{"formula": "Mg2SiO4", "sg": "I-42d", "xc": "GGA-PBEsol", "energy relative to the Fd3̄m phase [meV per atom]": 5.90}
{"formula": "orthorhombic MgAl₂O₄", "sg": "Imma", "xc": "rigid-ion Morse (force field)", "energy relative to the Fd3̄m phase [meV per atom]": -16.61}
{"formula": "Ti2C", "sg": "P-3m1", "xc": "HSE06 hybrid DFT", "remark": "doubtful: it includes the strain energy of another functional's geometry", "energy relative to the Fd3̄m phase [meV per atom]": 51.14}
{"formula": "orthorhombic Cu₂In", "sg": "Cmcm", "xc": "MACE-MPA-0 (machine-learned potential)", "energy relative to the Fd3̄m phase [meV per atom]": 46.21}
{"formula": "inverse spinel Mg₂TiO₄", "sg": "Imma", "xc": "PET-MAD-S 1.6 (machine-learned potential)", "energy relative to the Fd3̄m phase [meV per atom]": 21.90}
{"formula": "inverse spinel Mg2SnO4", "sg": "Imma", "xc": "HSE06 hybrid DFT", "remark": "doubtful: it includes the strain energy of another functional's geometry", "energy relative to the Fd3̄m phase [meV per atom]": -28.21}